B2 CaCd was studied in PBE, where its volume equals 28.4 Å³ per atom. Within PBE, ScHf2Nb [Pmm2] is found to have a density of states within about 0.2 eV of the Fermi level of 0.944 states/eV per atom and a mean Fermi velocity of 2.882 10⁵ m/s. tetragonal potassium iron(II) fluoride [P4/mmm] was studied in rSCAN, where its density of states within about 0.4 eV of the Fermi level equals 0.674 states/eV per atom and its largest spin moment on one atom equals 3.694 μB. In experiments on KFeF3 (perovskite, Pm-3m), the ordered moment is 4.4 μB (for Fe, neutron diffraction). Within PBE+U, rhombohedral chromia [R-3c] (uniaxial strain ∥ [11-20]: +2.25%) is found to have a net moment of 0.00 μB per atom. Within MACE-MPA-0 (machine-learned potential), w-boron nitride [P63mc] is found to have an elastic constant C44 of 258.0 GPa, a Poisson's ratio (Hill average) of 0.188, a Vickers hardness (empirical estimate) of 47.74 GPa, a longitudinal speed of sound in a polycrystal of 15.29 km/s, a transverse speed of sound in a polycrystal of 9.476 km/s and an elastic Debye temperature of 1726 K. Experiment gives BN (P63mc) a Knoop hardness of 3400 kgf/mm² (wurtzite), a longitudinal speed of sound of 16000 m/s (wurtzite, orientational average, inelastic X-ray scattering), a transverse speed of sound of 11450 m/s (wurtzite, orientational average, inelastic X-ray scattering) and a Debye temperature of 1460 K (w-BN (wurtzite)). Experiment gives BN (cubic, F-43m) a Poisson's ratio of 0.121 (298 K, isotropic aggregate average from single-crystal elastic constants). A sheet of W2MoS3Se3 was studied in vdW-DF, where its calculated smallest direct gap equals 1.471 eV. orthorhombic GeHfSiV [Pmm2] (ε_biax = +2.4% in the (001) plane) was studied in PBEsol, where its volume equals 16.1 Å³ per atom. Within r2SCAN, hexagonal dinickel germanide [P63/mmc] (P = 10 GPa) is found to have a lattice constant a of 3.928 Å, a lattice constant c of 4.940 Å, a density of 9.562 g/cm³ and a mean distance to the nearest neighbour of 2.335 Å. Experimentally, Ni2Ge (B8_1, P63/mmc) at ambient pressure has a = 3.934, c = 5.056 Å.